compound & system & method & remark & stable charge state q at E_F = E_V (GaAs) [e] & stable charge state for the Fermi level at the GaAs conduction band minimum [e] \\
\hline
an As vacancy near the interface of Al2O3 on Ga-terminated GaAs(001) & 4.7 Å into the GaAs from interface 1, the upper cation-terminated (001) face of GaAs against Al2O3, at a site bonded to 4 Ga & TASK & one site in one model; shallow levels aren't counted; the defect moves or rebonds away from this site & 1 & -3 \\